Formula  Space group  Theory  Optical reflectivity R at 450 nm [%]  Optical reflectivity R at 550 nm [%]  Optical reflectivity R at 633 nm [%]  Optical reflectivity R at 650 nm [%]
Ti2V3B6  Cmmm, no. 65  r2SCAN  48  49  51  51
Sc6RhTe2  P-62m, no. 189  r2SCAN  38  42  52  53